Calculated properties

Calculations on CaCoTc$_{2}$O$_{6}$ [#146] with r²SCAN+U yield a formation energy of -1.98 eV per atom.
With r²SCANh, we obtain for CuFeO(PO$_{4}$) [#15] a formation energy of -1.86 eV per atom.
With r²SCAN+rVV10, we obtain for ScSn$_{2}$F$_{7}$ [#63] a formation energy of -3.11 eV per atom.
With r²SCAN+U, we obtain for Rb$_{2}$KCrO$_{4}$ [#4] a formation energy of -1.98 eV per atom.